{"formula": "amorphous Ga-Zn mixed oxide with a molar Ga-to-Zn ratio of 1:1", "case": "O atom (bonded to 1 Ga and 2 Zn; 3.09 Å from the defect) at interstitial H (charge -1; as H on metal; nearest metals Ga at 1.6 Å, Ga at 2.2 Å, Ga at 3.0 Å, Zn at 3.1 Å and Zn at 3.3 Å)", "xc": "r2SCAN meta-GGA", "remark": "such values missed their lab check; a learned potential made the glass; usually not the lowest form at this charge", "¹⁷O quadrupole coupling constant (C_Q) [MHz]": -3.22, "electric field gradient asymmetry parameter": 0.49}